Simulation summary

Calculations on As_In point defect close to the HfO2/InAs(001) interface, In-terminated on the InAs side (cation-terminated InAs(001)/HfO2, lower face, interface 2, 0.9 Å inside the InAs, 2 As + 2 O site coordination) with hybrid DFT (HSE06) (remark: one site in one model) yield a total spin moment in charge state +2 of 0.00 Bohr magnetons, a shortest bond length of the As atom, to O, charge state +2 of 1.710 angstrom and an IAO atomic charge of As for the defect in charge state +2 of 1.24 e.

Calculations on an ordered alloy with Sb on 1 of 16 Ge sites in Ge (Fd-3m) (neutral Ge15Sb cell of symmetry R3m) with DFT (r2SCAN) yield a mean lattice parameter ⟨a⟩ (host-cell basis) of 5.768 angstrom.

Calculations on the reaction La-O + NH3 → La-NH2 + H-O of one molecule with one La-O bond in amorphous La2Si2O7 network (one representative bond of length 2.43 Å between the attacked La (bound to 8 O) and the departing O (bound to 1 Si and 2 La, at 108° and 157° to the bond)) with r2SCAN+rVV10 (remark: a learned potential made the glass; other bonds change too; includes a lasting rearrangement of the glass; a higher saddle may lie on the way) yield a ZPE correction to the barrier measured from the separated reactants (free gas and empty glass) of 0.00 eV.

Calculations on a F dopant on an O site complexed with the Y vacancy (F_O–V_Y) in bixbyite yttria (charge -1, spin 1/2, on the Y site with 6 O at a mean 2.28 Å, about C1 symmetry, nucleus: Y with 6 O at 2.21 to 2.37 Å, 2.28 Å from the atom with the most spin) with r2SCAN on HSE06 geometries (remark: this charge is never the stable one; the isotropic part lacks core polarization) yield a ⁸⁹Y isotropic hyperfine coupling constant of 7.76 MHz and an anisotropic ⁸⁹Y hyperfine parameter b (A∥ = a + 2b) of -0.18 MHz.

With harmonic transition-state theory on r2SCAN+rVV10//rev-vdW-DF2, we obtain for the reaction Rh(EtCp)(cod)* → Rh(EtCp)* + cod* on Rh(111) precovered with 1.3 (EtCp) per nm² (1.57 nm² cell, cod: 1,5-cyclooctadiene) (remark: the same calculation in rev-vdW-DF2 missed its lab check on clean surfaces' barriers; DFT didn't follow the whole path; the slab's lower magnetic state isn't used; may be too fast, as any rise to the separated fragments isn't counted) a log₁₀ of the forward rate constant kf (s⁻¹) at 200 °C of -2.2, a log₁₀ of the forward rate constant kf (s⁻¹) at 300 °C of 0.6 and a log₁₀ of the forward rate constant kf (s⁻¹) at 400 °C of 2.5.

With hybrid DFT (HSE06), we obtain for a substitutional B dopant complexed with a substitutional Se dopant (B_Si–Se_Si) in silicon-I (charge 0, spin 1/2, about Cs symmetry, nucleus: Si with 4 Si at 2.36 to 2.37 Å, 5.87 Å from the atom with the most spin, mean of 2 alike) (remark: probably depends on the cell's size; the isotropic part lacks core polarization) a ²⁹Si HFC Axx (principal value of smallest magnitude) of -15.2 MHz, a ²⁹Si A-tensor principal component of second-largest magnitude of -15.2 MHz and a ²⁹Si principal hyperfine coupling constant of largest magnitude of -16.4 MHz.

With RPBE//rev-vdW-DF2, we obtain for the reaction SiHCl3* → SiHCl2* + Cl* on Si-terminated CoSi2(111) precovered with 3.4 acac per nm² (1.49 nm² cell, acac: acetylacetonate) (remark: the layer has a lower arrangement that the search missed; the barrier may be too high, as the path starts above the reactants' lowest state; counts from the reactant's rearranged layer; the top may be too high, as its layer is in a higher form than the reactant's; the barrier may be too low, as DFT didn't follow the whole path) an energy of the activated complex relative to the reactant in the gas phase of 2.96 eV.

Calculations on Ga-V co-doped m-ZrO2 (P21/c), 9.38 cat% Ga and 9.38 cat% V (relaxed lattice parameters and positions (zero stress), one Zr26Ga3V3O64 SQS, no configurational averaging) with DFT (LDA) (remark: not checked against measurements) yield a shortest edge length of the pseudo-cubic unit cell of 5.049 angstrom, an intermediate pseudocubic lattice parameter of 5.070 angstrom and a longest pseudocubic axis of 5.286 angstrom.

Calculations on the solute Au on the (111) surface of Cu (Fm-3m) (unreconstructed, with the A step (close-packed, with a square microfacet), on the vicinal (557) surface with terraces 12.4 Å wide, one Au per 7.6 Å of step, with Au in place of a top-layer Cu atom at the step's foot) with DFT-PBEsol (remark: converged only to about 0.04 eV) yield a ΔΦ relative to the clean surface of 0.05 eV.

Calculations on the recoil ejection of HfCl3 from the surface of a-HfO2, initially bare, after adding HCl at 5.0 nm⁻² (collective outward surface-normal recoil of 11.77 eV on HfCl3 with its co-shared ligands, 3 Hf-O and 2 Cl-Hf substrate bonds, Hf 2.27 Å below the highest atom, 1.19 nm² cell, 0 K, one trajectory) with r2SCAN molecular dynamics (remark: may be off, as the trajectory didn't conserve energy well; a learned potential made the glass) yield an increase in potential energy at t = 19.3 fs of 1.66 eV, an increase in potential energy at t = 40.3 fs of 3.74 eV, an increase in potential energy at t = 66.97 fs of 5.39 eV, an increase in potential energy at t = 98.47 fs of 6.34 eV, an increase in potential energy at t = 137.47 fs of 7.33 eV and an increase in potential energy at t = 183.97 fs of 6.79 eV.

Calculations on an undercoordinated In with one dangling bond, two bonds to P and one to O near the interface of Al2O3-capped, In-terminated InP(001) (0.4 Å into the InP from interface 2, the lower cation-terminated (001) face of InP against Al2O3, total charge +1, reaction: In-H + H in a bond of the channel → bare In + H2) with DFT (r2SCAN) (remark: one path at one site in one model; the bonds that change differ from those named; not checked against measurements) yield a reverse reaction barrier of 1.39 eV.

With hybrid DFT (HSE06), we obtain for an Ag dopant on an In site (Ag_In) in bixbyite indium(III) oxide (lowest-energy configuration for each charge state) (remark: the supercell may bias an open shell's anisotropy; not checked against measurements) a min. slope of formation energy vs. (001) biaxial tensile strain across orientational variants of the defect, q = -1, EF = VBM of -62 meV/%, a maximum dE_f/dε over defect orientations for biaxial tensile strain in the (001) plane, q = -1, EF at the VBM of -28 meV/%, a rate of change of the formation energy with uniaxial-stress tensile strain along [110], q = -1, Fermi energy at the valence band edge, lowest value over orientations of -30 meV/% and a maximum strain derivative of the defect formation energy over orientations, uniaxial tension along [110], charge state -1, Fermi level at the VBM of 12 meV/%.